KTlO2 (No. 166) by DFT (r2SCAN) => mh (∥ ab) 1.5 m_0, effective hole mass along the crystallographic c axis 5.5 m_0
C9H11N3O2S (No. 2) by r²SCAN+rVV10 => hole mass along an axis tilted 28° from [111] 1.5 m_0, hole mass along an axis tilted 29° from [10−1] 8.3 m_0, hole mass 21° off the (010) normal 34 m_0
BaReCl6 (No. 148) by r²SCAN+rVV10 => mh (∥ ab) 4.3 m_0, effective hole mass along the crystallographic c axis 4.6 m_0
KOH·H2O (No. 14) by DFT (r2SCAN) => effective hole mass along the crystallographic c axis 3.5 m_0, effective mass of holes in the b direction 5.0 m_0, effective hole mass mh along the reciprocal axis a* 37 m_0
K3NpO4(O2)2 (No. 14) by DFT (r2SCAN) => hole effective mass at 10° from the normal to the bc plane 19 m_0
Li2CuRuF8 (No. 65) by DFT (r2SCAN) => effective hole mass along the crystallographic c axis 1.5 m_0
Co3Pa(BO3)4 (No. 5) by r²SCAN+U => effective mass of holes in the b direction 4.0 m_0, hole effective mass along the a axis 6.6 m_0
K2FeF5 (No. 62) by r²SCAN+U => effective mass of holes in the b direction 15 m_0
blue vitriol (CuSO4·5H2O) by r²SCAN+rVV10 => hole effective mass at 19 degrees from the direction perpendicular to the ab plane 15 m_0
C5H4ClGeNOS (No. 14) by r²SCAN+rVV10 => hole effective mass at 2° from the normal to the bc plane 2.5 m_0, hole eff. mass (2° from c) 6.8 m_0, effective mass of holes in the b direction 11 m_0
C20H12Cl4N2 (No. 14) by r²SCAN+rVV10 => hole effective mass along the a axis 1.9 m_0, hole effective mass perpendicular to the ab plane 28 m_0
PaHfSe4 (C2/m) by r²SCAN+rVV10 => effective hole mass along the crystallographic c axis 16 m_0, effective mass of holes in the b direction 26 m_0